Simulation summary

| Formula | Space group | Theory | ρ [g/cm3] |
|---|---|---|---|
| FeClF | P42/mmc | r2SCAN+U | 3.58 |